Simulation summary

Calculations on hexagonal Fe6BSi2 (P-62m, #189) (+3% biaxial strain in the (0001) plane) with HSE06 hybrid DFT yield a mean density of states in a window of roughly ±0.2 eV centred on EF of 0.353 states/eV per atom, a spin polarization around the Fermi energy of -34.59 %, a max. atomic spin moment ms of 2.794 μ_B, an energy difference ΔE with respect to the unstrained lattice of 19.61 meV/atom and an average in-plane normal stress (+ tensile, − compressive) of 8.606 GPa.
Calculations on tetragonal MgHf3Pt2 (P4/mmm, #123) with optB88-vdW yield a mean density of states in a window of roughly ±0.2 eV centred on EF of 0.809 states/eV per atom.
Calculations on CuGePSe (R3m) (+1.5% biaxial strain in the (10-10) plane) with HSE06 hybrid DFT yield a mean density of states in a window of roughly ±0.2 eV centred on EF of 0.045 states/eV per atom.
With r2SCAN meta-GGA, we obtain for Ni2SnSb (P-6m2) a mean density of states in a window of roughly ±0.2 eV centred on EF of 0.477 states/eV per atom and a Fermi-surface average of vF of 6.779 10⁵ m/s.